Calculated properties

[PBEsol ΔSCF on r²SCAN geometries] monoclinic HfO2 in P21/c, Y on Hf's site, charge -1, atom: Hf with 7 O at 2.03 to 2.25 Å, 3.3 Å from the defect (remark: such values missed their lab check, which had only other elements; the frozen core may make Hf's shifts 10 to 20% too large): core-level Hf 4f binding-energy shift (relative to the perfect crystal) = -0.30 eV
[r²SCAN+rVV10] bare RuAl(110), C atom (in CHO2; bonded to 2 O, and to 2 Ru of the surface) of reacted HCOOH (split into CHO2 (on Al and Ru) and H (on Ru)), coverage 1.00 per nm² (remark: other products may be lower): shortest bond length C-O = 1.32 Å, longest bond length C-O = 1.34 Å, shortest bond length C-Ru (to the surface) = 2.00 Å, longest bond length C-Ru (to the surface) = 2.29 Å, height above the adsorbate-free surface's top heavy atom = 1.6 Å
[r2SCAN] the Σ29 (423)[11-2] symmetric tilt grain boundary in diamond-cubic Ge (remark: from thin grains and few k-points, so it can be tenths of an eV off; a lower structure may exist; may depend on the cell's size): highest occupied level relative to the bulk valence band maximum = -0.14 eV, lowest empty level relative to the bulk conduction band minimum = -0.26 eV
[HSE06 on r²SCAN geometries] am-InGaZnO4, Ga atom (bonded to 5 O at 1.89 to 2.00 Å), quenched sample no. 1, free of defects (remark: such values missed their lab check; a learned potential made the glass; the sign means little, as η is near 1): quadrupole coupling C_Q of ⁷¹Ga = 17.6 MHz
[PBEsol] 2H-tungsten disulfide, interstitial H atom (H_i), 2H structure with measured lattice constants, Cs-symmetric defect in charge state -1: bond length H-S (at the defect) = 1.562 Å
[r²SCAN + Landauer transport] Σ11 (113)[1-10] symmetric tilt grain boundary of CaF2-structured CoSi2 with substitutional W on Si sites, solute coverage of 1.07 nm⁻² (remark: this method missed its lab check on pure metals' clean boundaries; may not be converged): specific resistance added to the clean boundary's = 0.74 fΩ m², specific resistance = 2.72 fΩ m², mean electron reflection probability = 68.6 %, Landauer conductance per area = 0.2519 ×10¹⁵ S/m²
[B2GP-PLYP-D3(BJ)//ωB97X-D3(BJ)] gaseous TiF2(NMe2)2, name: bis(dimethylamido)difluorotitanium (remark: not checked against measurements; spin-contaminated): adiabatic ionization energy = 7.95 eV
[B2GP-PLYP-D3(BJ)//ωB97X-D3(BJ)] gaseous InF3(thf), name: trifluoro(tetrahydrofuran)indium (remark: not checked against measurements): vertical ionization energy = 11.61 eV, adiabatic ionization energy (the cation is rearranged) = 9.64 eV, vertical electron affinity = 0.09 eV, adiabatic electron affinity (the anion is in loosely held pieces) = 1.47 eV, anion vertical detachment energy (the anion is in loosely held pieces) = 3.97 eV
[HSE06-D3(BJ)//r²SCAN+rVV10] H-covered Si(001)-2×1, reaction H* + H* → H2(g) (recombinative desorption) at facing atoms of two dimer rows (Si-H and Ge-H), 2.36 nm² cell (remark: not checked against measurements; the path was followed in a higher electronic state): reaction energy (to the adsorbed products, before desorption) = 2.02 eV, desorption energy of the gaseous product = 0.07 eV
[rev-vdW-DF2] surface step CH3C(N)NC(CH2)O* + O* → CH3C(N)NC(CH)O* + OH* on the (111) face of copper (remark: not checked against measurements): reaction energy (each species adsorbed separately) = 0.22 eV
[rev-vdW-DF2] atomic Al adsorbed on Al-terminated θ-CuAl2(001) precovered with 15.7 Al per nm², A = 1.46 nm² (remark: the surface itself rearranges): net Bader charge on the adsorbate = -0.03 e, work function change on adsorption = -0.03 eV, highest harmonic wavenumber of the adsorbate = 248 cm-1
[rev-vdW-DF2] Co(CH2CHCH)(CO)3 adsorbate on the Co/Si-terminated CoSi(100) facet: net Bader charge on the adsorbate = -1.43 e, work function change on adsorption (one adsorbate per 1.56 nm²) = 0.37 eV, highest harmonic wavenumber of the adsorbate = 3104 cm-1